Computed values

Compound; Symmetry; Method; Mean distance from the P site to its first shell of neighbours [Å]
GaAlBP3; Cm; rev-vdW-DF2; 2.187